DFT results

GeSiO4 in Fmmm, at 4 GPa by GLLB-SC → me* 0.61 m0